Simulation summary

| compound | case | theory | d(In–Si) at the TS (bond formed) [Å] | d(C–Si) at the TS (bond formed) [Å] | TS bond length of the In–C bond that is cleaved [Å] | minimum possible magnitude of the imaginary frequency at the saddle point [cm-1] |
|---|---|---|---|---|---|---|
| otherwise hydrogen-covered silicon (001)-(2×1) surface with SB steps in the rebonded configuration | reaction In(CH3)3(g) → In(CH3)2* + CH3* (dissociative adsorption) at two neighbouring rebonded atoms at a step's foot (bare Si and bare Si), lateral cell area of 4.73 nm² | r2SCAN+rVV10 | 3.15 | 2.79 | 2.36 | 306 |